At the r²SCAN level, Ti₆CP₂ (space group P6̄2m) shows a ρλ figure of merit along the worst transport axis of 36.2 ×10⁻¹⁶ Ω m².